Simulation summary

Crystal & Space group & Functional & Remark & E_mix (ref. Fe2AlO4 and Fe2GaO4, both Fd-3m) [meV/atom] \\
\hline
Fe4AlGaO8 & F-43m & GGA-PBE & doubtful: it includes the strain energy of another functional's geometry & 0.358 \\